Formula; Case; Method; Remark; Result
third transition state in the aqueous cleavage of the Al-O bond of Al(OH)2(H2O)-OSi(OH)3 (a cluster model of a silicate of Al) by H2O2 (keeping its O-O bond); "3 further explicit waters, etchant at 1 mol/L, a path on which the metal first binds the new group; at this point: H transfer"; ωB97M-V/SMD//B3LYP-D4; -; "Al-O WBO (bond to leaving group) 0.41; IAO net charge q(Al) of the central atom 1.47 e; q_IAO(leaving O) -0.96 e"
intermediate 2 of the Al(OH)F(H₂O)-OAl(OH)₂(H₂O) + HF₂⁻ reaction in water (Al–O scission, cluster model of Al₂O₃); "3 further explicit waters, etchant at 1 mol/L, a path on which the metal first binds the new group; at this point: with the bond whole and a new group other than water on the metal"; ωB97M-V/SMD//B3LYP-D4; -; "Al-O WBO (bond to leaving group) 0.34; IAO net charge q(Al) of the central atom 1.51 e; q_IAO(leaving O) -0.89 e"
first transition state in the aqueous cleavage of the Al-O bond of Al(OH)2(H2O)-OSi(OH)3 (a cluster model of a silicate of Al) by NH3; "3 further explicit waters, etchant at 1 mol/L, a path on which the metal first binds the new group; at this point: Al-N forms"; ωB97M-V/SMD//B3LYP-D4; -; "Al-O WBO (bond to leaving group) 0.56; IAO net charge q(Al) of the central atom 1.51 e; q_IAO(leaving O) -1.07 e; WBI of the forming Al–N bond 0.10"
transition state in the aqueous cleavage of the Al-O bond of [Al(OH)(H2O)4-OH2]²⁺ by water; "3 further explicit waters, in pure water, water exchange; at this point: Al-O breaks"; ωB97M-V/SMD//B3LYP-D4; continuum solvation is poor at so high a charge; "Al-O WBO (bond to leaving group) 0.09; IAO net charge q(Al) of the central atom 1.53 e; q_IAO(leaving O) -0.72 e"